* near-interface oxygen vacancy in a-SiO2/a-InGaZnO4, structural model 2, a-InGaZnO4 side, 2.3 Å from interface 1, local coordination 1 Ga + 1 In + 1 Zn: HSE06 (remark: one site in one model; a metastable level; the glass itself may hold the carrier; includes a wider rearrangement of the stack; this method missed its lab check; includes rebonding) vertical level above valence band of amorphous InGaZnO4 (charge +1 to 0) 3.15 eV, relaxation energy after the vertical transition (charge +1 to 0) 1.14 eV, vertical level above valence band of amorphous InGaZnO4 (charge 0 to +1) 0.11 eV, relaxation energy after the vertical transition (charge 0 to +1) 1.90 eV, mass-weighted displacement ΔQ between the charge states (+1/0) 43.8 amu^½ Å
* the reaction AlHI* → AlI* + H* on Al-terminated θ-CuAl2(001): optB88-vdW//rev-vdW-DF2 (remark: this method puts whole depositions too far uphill) reaction energy (each species adsorbed separately) 0.17 eV
* wurtzite GaN with Mg on 4.17% of the cation sites and Zr on 4.17% of the cation sites, stress-free, one quasi-random Ga44Mg2Zr2N48 cell: r2SCAN+rVV10 (remark: not checked against measurements) longitudinal sound speed along c at open circuit 7.89 km/s
* gaseous SnHEt, name: ethylhydridotin: r2SCAN-D4//ωB97X-D3(BJ) (remark: not checked against measurements) vertical ionization energy 8.06 eV, adiabatic ionization energy 7.72 eV, vertical electron affinity 1.06 eV, adiabatic electron affinity 1.15 eV, anion vertical detachment energy 1.15 eV
* bare (0001)-oriented β-Si3N4 surface, P atom (bonded to 3 H, and to Si of the surface) of intact adsorbed PH3, surface concentration Γ = 0.67 nm⁻²: PBEsol ΔSCF on r2SCAN+rVV10 geometries (remark: its lab check passed, but had no case like this; the surface is metastable, as it has a lower form; at best metastable, as a reacted form is lower) core-level P 2p3/2 binding energy (from the vacuum level of the adsorbate-free surface, calibrated to one measured line) 137.44 eV
* clean Mo(110), Mo(CO)6 adsorbed on a full inhibitor layer of benzenethiol (bound by PhSH → C6H5* + S* + ½ H2; 2.0 per nm²), less one molecule per cell,, 1.54 nm² surface unit cell, gas-phase pressure of 10 Pa: transition-state theory on optB88-vdW//r2SCAN+rVV10 (remark: not checked against measurements; the adsorbed molecule has taken so much charge that it has all but reacted; with estimated vibrations) log10 of the equilibrium fractional coverage by the intact molecule, ignoring reactions (250 °C) 0.0
* CH2-bridged OSG (SiCOH) with CH2 at 25% of the bridging sites (modeled as Si32C16O48H32), reaction Si-C + HF → Si-F + H-C of one molecule with one Si-C bond, 3-bond average, typical sites: r2SCAN+rVV10 (remark: this method missed its lab check on reaction energies; the glass is a bond-switching model) reaction energy (from the free gas and the empty glass, negative if favourable) -0.76 eV
* wurtzite gallium(III) nitride (space group P63mc, #186), Ti at an interstitial site, charge +2, spin 1, about C3v symmetry, nucleus: Ga with 4 N at 1.94 to 1.98 Å, 3.79 Å from the atom with the most spin, mean of 3 alike: HSE06 (remark: the isotropic part lacks core polarization) isotropic ⁶⁹Ga hyperfine coupling a 8.29 MHz, axial ⁶⁹Ga hyperfine coupling b (A∥ = a + 2b) 0.45 MHz
* diamond cubic Si (space group Fd-3m), Cu on Si's site, charge -2, spin 1/2, about Cs symmetry, nucleus: Si with 1 Cu at 2.31 Å and 3 Si at 2.34 to 2.37 Å, with the most spin: DD-PBE0 on HSE06 geometries (remark: the isotropic part lacks core polarization) isotropic ²⁹Si hyperfine coupling a -202 MHz, axial ²⁹Si hyperfine coupling b (A∥ = a + 2b) -24.2 MHz
* gaseous Nb(NMe2)2⁻, triplet, anion of: bis(dimethylamido)niobium: ωB97M-V//ωB97X-D3(BJ) (remark: the singlet is spin-contaminated, so the true gap is probably about twice this) electronic energy of the singlet relative to the triplet 0.38 eV
* wurtzite AlN (space group P63mc), interstitial Ar: r2SCAN with HSE06 band edges (remark: the carriers may be the host's own; a lower state may be missing; not converged with the cell's size; the host's gap may be too narrow) transition level above valence band (+1/0) 1.86 eV, transition level below conduction band (+1/0) 3.74 eV
* a-In–Ga–Zn–O with cation ratio In:Ga:Zn = 1:4:1, O atom (bonded to 1 In and 2 Ga; 3.84 Å from the defect) at an O vacancy holding one H (charge +1; as H on metal; the missing O was bonded to 3 Ga; nearest metals Ga at 1.8 Å, Ga at 2.0 Å, Ga at 2.1 Å, Ga at 2.8 Å and Ga at 3.4 Å): HSE06 on r2SCAN geometries (remark: such values missed their lab check; a learned potential made the glass) quadrupole coupling C_Q of ¹⁷O 4.24 MHz
* sapphire (aluminium oxide), O-site C complexed with Al-site Ca, defect charge +1, C1 point symmetry: RPBE at r2SCAN's lattice mean distance from C to 2 O neighbours (for the defect's C, 80-site cell, one k-point) 1.531 Å
* a shorted capacitor of monoclinic (P21/c) HfO2 (001) between Si-ended CoSi2(001) electrodes, 8 cation planes thick, clamped to the polar phase's lattice, twofold axis a along the polar phase's long axis, fluorite-type CoSi2 strained to fit the film, abrupt single-domain model: LDA on r2SCAN+rVV10 geometries (remark: not checked against measurements; the electrode is strained by up to 5.6%) out-of-plane electric field in the film (magnitude) 0.0 MV/cm
* vanadium atom replacing one tungsten atom in a freestanding 2H-phase WS2 monolayer biaxially stretched by 4%: dielectric-dependent range-separated hybrid r2SCAN (remark: such values missed their lab check) transition level above valence band (0/-1) 0.94 eV, transition level below conduction band (0/-1) 0.96 eV, transition level relative to the vacuum level (0/-1) -5.22 eV
* NbAs (space group I41md), free-standing 0.59 nm thick (001) film, 4 atomic layers, unlike faces with the top one Nb-terminated, with 8.3 N atoms/nm² adsorbed in an ordered layer on the top face: r2SCAN height of N above the film's highest atom 0.96 Å, shortest distance from adsorbed N to Nb 1.98 Å
* C2H6 adsorbed on a bare CoSi2(111) slab with a Si-Co-Si surface trilayer, not dissociated, surface concentration 0.91E14 cm-2: vdW-DF2 (remark: not checked against measurements) adsorption energy (negative if bound) -0.20 eV
* the first intermediate in the aqueous cleavage of the Si-O bond of Si(OSiH3)(OH)2-OSiH3 (a cluster model of SiO2) by water (helped by H3PO4), 3 further explicit waters, etchant at 1 mol/L, associative path; at this point: adduct: B3LYP-D4/C-PCM Si-O distance (bond to the leaving group) 1.701 Å
* SiH2SiH2 on Ni-terminated delta-Ni2Si(100) (axes b < a < c): rev-vdW-DF2 shortest bond from adsorbate Si to surface Ni 2.31 Å, shortest bond from adsorbate Si to surface Si 2.86 Å, shortest bond from adsorbate H to surface Ni 1.62 Å, longest Si-H bond length within the adsorbate 1.68 Å, Si-Si bond length within the adsorbate 2.37 Å
* amorphous In-Zn oxide (In:Zn = 1:2), O atom (neighbours Zn at 1.89 Å (which has 2 O), Zn at 2.00 Å (4 O), Zn at 2.00 Å (4 O), Zn at 2.02 Å (4 O); 3.13 Å from the defect) at an O vacancy (charge +1; the missing O was bonded to 1 In and 3 Zn; nearest metals Zn at 1.9 Å, Zn at 2.5 Å, In at 2.5 Å, Zn at 2.7 Å and Zn at 3.0 Å): LAK on r2SCAN geometries (remark: a learned potential made the glass; this form is never the stable one in HSE06) net s spin on the atom (in its PAW sphere) 0.004 electrons, net p spin on the atom (in its PAW sphere) 0.054 electrons
* aqueous conversion of [SbF(OH)2(H2O)] (seesaw, singlet) to [SbF(OH)2] (trigonal pyramidal, singlet), water gained or lost referenced to the liquid: ωB97M-V/SMD//B3LYP-D4 with no outer waters (remark: not checked against measurements) standard Gibbs energy change at 25 °C -7.7 kJ/mol
* corundum-type gallia, Cu at an interstitial site: HSE06 (remark: a lower state may be missing; less sure for a partly filled d or f shell; the host's gap may be too narrow; this method missed its lab check) transition level above valence band (+3/+2) 1.12 eV, transition level below conduction band (+3/+2) 3.52 eV, transition level above valence band (+2/+1) 2.80 eV, transition level below conduction band (+2/+1) 1.84 eV
* gas-phase dissociation iPr-amd → CH3CHNC(CH3)NCH(CH3)2 + CH3, parent molecule: the neutral radical of the N,N'-diisopropylacetamidinato ligand: ωB97M-V//ωB97X-D3(BJ) (remark: not checked against measurements) bond dissociation energy at 0 K 1.07 eV
* gas-phase dissociative electron attachment e⁻ + GeH3(NHMe) → GeH3 + NHMe⁻: PBE0-D3(BJ)//ωB97X-D3(BJ) (remark: not checked against measurements) thermochemical threshold energy at 0 K 2.86 eV
* α-cristobalite SiO2(101) with 2.4 OSiMe3 and 2.4 OH per nm², etch step (*O)Si(CH3)3 + HCl(g) → (*O)SiCl(CH3)2 + CH4(g) (HCl replacing CH3), 1.63 nm² cell: r2SCAN+rVV10 zero-point correction to the activation barrier (from the adsorbed state) 0.03 eV, zero-point correction to the transition-state energy (relative to the separated reactants) 0.08 eV, zero-point correction to the adsorption energy before reaction 0.05 eV, zero-point correction to the reaction energy (from the separated reactants to the separated products) 0.08 eV
* δ-ZnCl2(100) surface, ligand transfer Cl* + Al(CH3)3 → CH3* + AlCl(CH3)2, which hands CH3 to a top Zn atom (originally bonded to 4 Cl), 1.82 nm² supercell: r2SCAN+rVV10 (remark: this method missed its lab check on barriers) activation barrier (from the adsorbed state) 0.39 eV, transition-state energy (relative to the separated reactants) -0.10 eV, reverse barrier (from an intermediate) 0.08 eV, overall barrier (largest rise from any state to a later one, desorption included) 0.94 eV
* clean W(110), Mo(CO)6 adsorbed on a full inhibitor layer of (dimethylamino)trimethylsilane (bound by SiMe3(NMe2) → SiC5H14N* + ½ H2; 2.0 per nm²), 1.48 nm² surface unit cell, gas-phase pressure of 10 Pa: transition-state theory on optB88-vdW//r2SCAN+rVV10 (remark: not checked against measurements; it binds more strongly between the inhibitors; with estimated vibrations) log10 of the equilibrium fractional coverage by the intact molecule, ignoring reactions (250 °C) -7.5
* gas-phase reaction Cu(dmap)2 + H2O → Cu(OH)(dmap) + Hdmap, dmap: 1-dimethylamino-2-propoxo: transition-state theory on ωB97M-V//PBE0-D3(BJ) (remark: not checked against measurements; the saddle lies below the separated products; the barrier from the reactants' complex may be much higher) log10 of the rate per molecule in s⁻¹ under 100 Pa of the co-reactant (200 °C) 0.3, log10 of the rate per molecule in s⁻¹ under 100 Pa of the co-reactant (300 °C) 1.6, log10 of the rate per molecule in s⁻¹ under 100 Pa of the co-reactant (400 °C) 1.7
* trigonal ditantalum nitride (space group P-31m, #162), bound Cl–vacancy pair, with the vacancy on the N site,, energetically preferred N site, 6 Ta in the coordination shell of Cl: r2SCAN Bader charge of Cl -1.28 e, Bader volume of Cl 14.2 Å³
* 4H-silicon carbide, C-site Li, polytype 4H, site C(k), defect charge +3, Li relaxed off-site (akin to interstitial + adjacent vacancy), scattering by free carriers excluded, direction-averaged: r2SCAN + T-matrix and Boltzmann transport (remark: this method missed its lab check on dopants that give free carriers; the defect's scattering is probably a little low) threshold defect concentration (lowering the lattice thermal conductivity at 300 K by 10%) 2.6e+18 cm⁻³, threshold defect concentration (lowering the lattice thermal conductivity at 300 K by 50%) 4.9e+19 cm⁻³
* orthorhombic zirconium disilicide (space group Cmcm, #63), (130)-oriented surface, outer planes as cut: Si/Si/ZrSi/Si at depths of 0.0/1.5/1.7/2.7 Å, axes: 3.7 × 14.8 × 3.7 Å: r2SCAN+rVV10//rev-vdW-DF2 (remark: not checked against measurements; the surface reconstructs far from this termination) surface energy (at mid-range chemical potentials) 1.82 J/m²
* single adsorbed Ru atom at a B step on Ru(0001) with a triangular microfacet and an ordered In in every third edge site: RPBE (remark: the same calculation in r2SCAN+rVV10 missed its lab check on barriers; the adatom is metastable, as it's lower once it enters or rearranges the surface; functionals disagree on its spin; the added element's arrangement is assumed) hopping barrier on the upper terrace 0.774 eV, hopping barrier along the step's foot 1.030 eV, barrier for descending the step by a hop, from its upper edge 0.731 eV, Ehrlich-Schwoebel barrier by a hop (descent saddle less terrace saddle) 0.284 eV, barrier for descending the step by exchange, from its upper edge 0.282 eV, Ehrlich-Schwoebel barrier by exchange (descent saddle less terrace saddle) -0.165 eV